DFT results

Ir(111)-(2×2)-O (0.25 ML O in fcc hollows) with 11.8 F per nm² adsorbed, A = 1.02 nm² per surface cell by r²SCAN+rVV10 (remark: a rebuilt layer, which a real surface needn't reach; r2SCAN+rVV10's magnetism here may be an artefact) => mean Bader charge (added F bonded to 1 Ir) -0.49 e, mean F-Ir bond length (added F bonded to 1 Ir) 1.886 Å
a single Pd adatom on Si(100)-(2×1), with one Cl on each dimer atom by r²SCAN+rVV10 (remark: this method missed its lab check on metal adatoms; one such structure, met by chance) => adsorption energy from the free atom, once it has entered or rearranged the surface -4.090 eV
single Co adatom on 1 ML pseudomorphic Ru/Pt(111) by r²SCAN+rVV10 (remark: this method missed its lab check on metal adatoms; the slab's magnetism may be an artefact; the added element's arrangement is assumed) => adsorption energy from the free atom (negative if bound) -4.586 eV
NH2/NH-terminated amorphous Si3N4 (4.3 NH2/nm², 4.3 NH/nm²), band of the N-H stretch of NH bonded to two Si (one mode per cell) at the reacting site before the step N-H* + Hf(NMe2)4 → N-Hf(NMe2)3* + HNMe2, A_cell = 1.2 nm² by r²SCAN+rVV10 (remark: one small patch, and a learned potential made the glass) => mean length of the stretching bonds 1.011 Å, Cartesian force constant between the bond's two atoms (along the bond) 42.1 eV/Å²